DFT results

Crystal & Space group & Theory & Remark & Formation energy [eV per atom] \\
\hline
Y2Au2Hg3 & C2/m & r²SCAN+SOC & doubtful: it includes the strain energy of another functional's geometry & -0.6 \\
Mg4ScSe5 & I4/mmm, no. 139 & SOGGA & doubtful: it includes the strain energy of another functional's geometry & -1.3 \\
Zn5S2SeTe2 & Cm, no. 8 & HSE06 & - & -0.8 \\
K5HBr4 & I4/mmm, no. 139 & r2SCAN & - & -1.7 \\